Simulation summary

When LiNiO6I (P312) is calculated with revPBE, the theoretical energy band gap is 1.17 eV. When CdAlGaS4 (I-4) (-2% biaxial strain in the (110) plane) is calculated with PBEsol, the cell parameter along the c axis is 9.955 angstrom, the crystal density is 3.699 g cm⁻³, the average nearest-neighbor distance ⟨d<sub>NN</sub>⟩ is 2.298 angstrom and the strain perpendicular to the (110) plane is 1.441 %. When CdZnS2 (Cm) (+5.4% shear strain between [100] and [010]) is calculated with RPBE, the theoretical minimum direct band gap is 1.643 eV. When Zr<sub>4</sub>CN<sub>3</sub> (Pm-3m) is calculated with MACE-MPA-0 (machine-learned potential), the bulk modulus B<sub>0</sub> is 246 GPa. We ran PBE+D3(BJ) on nickel hexathiohypodiphosphate (NiPS<sub>3</sub>) (C2/m) (under uniaxial strain of +3.6% in the [010] direction) (remark: not the ground state) and found that its net magnetic moment μ is 0.38 μB/atom. When lithium cesium chromate (CsLiCrO<sub>4</sub>) (F-43m) (+3% biaxial strain parallel to (111)) is calculated with PBE (remark: doubtful), the effective mass of electrons is 3.63 mₑ. We ran PBE on GaAl<sub>2</sub>N<sub>3</sub> (Cm) and found that its hole effective mass (harmonic mean over directions) is 0.656 mₑ. We ran MACE-MPA-0 (machine-learned potential) on HfTiV<sub>2</sub>N<sub>4</sub> (P2/m) (+3% biaxial strain parallel to (001)) and found that its energy difference ΔE with respect to the unstrained lattice is 18.29 meV atom⁻¹ and its half-trace of the in-plane stress tensor (compression negative) is 9.953 GPa. When B2 NiAl (Pm-3m) (+1.5% biaxial strain in the (001) plane) is calculated with PBEsol, the electronic density of states near the Fermi level (within about 0.2 eV) is 0.419 states/eV per atom, the Fermi velocity averaged over the Fermi surface is 7.303 10⁵ m/s and the half-trace of the in-plane stress tensor (compression negative) is 2.463 GPa. When SnGe2Si (Cm) (+3% uniaxial strain along [100]) is calculated with PBE, the volume is 26.3 Å³ per atom. When a sheet of LiBiCl4 (-1.5% biaxial strain in its plane) is calculated with PET-OMAD-S+D3(BJ) (machine-learned potential), the energy difference ΔE with respect to the unstrained lattice is 1.663 meV atom⁻¹ and the average in-plane stress σ<sub>2D</sub> (+ tensile, − compressive) is -0.441 N/m. When LiInSeTe (P3m1) is calculated with LAK, the theoretical minimum direct band gap is 1.369 eV. We ran PBE on Li<sub>7</sub>NbO<sub>6</sub> (R3) (+1% biaxial strain parallel to (0001)) (remark: doubtful) and found that its effective mass of electrons is 2.60 mₑ. We ran PBEsol on CdHgSTe (P3m1) (+2% equibiaxial strain in (0001), other strain components zero) and found that its lowest optical phonon frequency at Γ (imaginary shown as negative) is 24.61 cm⁻¹. When lithium metagallate (LiGaO<sub>2</sub>) (Cmmm) is calculated with PBEsol, the E<sub>form</sub> is -2.04 eV atom⁻¹. We ran PBEsol on ordered Na<sub>0.5</sub>Li<sub>0.5</sub>Te (P6<sub>3</sub>/mmc) (-0.75% biaxial strain parallel to (0001)) (remark: doubtful) and found that its electronic density of states near the Fermi level (within about 0.2 eV) is 0.069 states/eV per atom. We ran PBE on a two-dimensional (2D) nanosheet of GeSb<sub>2</sub>SeTe<sub>3</sub> (remark: doubtful) and found that its E<sub>vac</sub> − E<sub>VBM</sub> is 5.07 eV. We ran revTPSS on Ti2WVSi4 (Pmmm) and found that its electronic density of states near the Fermi level (within about 0.2 eV) is 0.563 states/eV per atom. When Hf<sub>2</sub>Zr<sub>2</sub>S<sub>3</sub>Se<sub>5</sub> (P3m1) (+3% biaxial strain parallel to (0001)) is calculated with PBE+D3(BJ), the hole effective mass (harmonic mean over directions) is 0.533 mₑ, the energy difference ΔE with respect to the unstrained lattice is 17.82 meV atom⁻¹ and the half-trace of the in-plane stress tensor (compression negative) is 3.947 GPa. We ran r²SCAN+SOC on YIr<sub>5</sub> (P6/mmm) and found that its volume is 17.2 Å³ per atom. We ran PBEsol on KLaBiTaO<sub>6</sub> (P4mm) and found that its theoretical energy band gap is 1.55 eV. We ran MACE-MPA-0 (machine-learned potential) on Mg<sub>3</sub>Pd<sub>3</sub>As<sub>4</sub> (P-43m) and found that its C<sub>11</sub> is 81.78 GPa, its C<sub>12</sub> is 68.62 GPa and its C<sub>44</sub> is -18.65 GPa. We ran PBE on Mg<sub>5</sub>Cd<sub>2</sub>O<sub>7</sub> (I4/mmm) (in the Mg<sub>5</sub>Zn<sub>2</sub>O<sub>7</sub> lattice) and found that its average nearest-neighbor distance ⟨d<sub>NN</sub>⟩ is 2.045 angstrom and its average distance from the Cd site to its 6 nearest neighbors is 2.181 angstrom. We ran r²SCAN on SnPbSi2Ge4 (I-4) and found that its E<sub>form</sub> is 0.10 eV atom⁻¹.